Simulation summary

DFT (r2SCAN) gives CuKAsO₄ (space group I4̄, no. 82) (element: K) an energy above hull after full K removal of 124 meV atom⁻¹.
r2SCAN+U gives potassium tetrafluoromanganate(III) (space group P2₁/c, no. 14) (element: K) an energy above hull after full K removal of 43 meV atom⁻¹.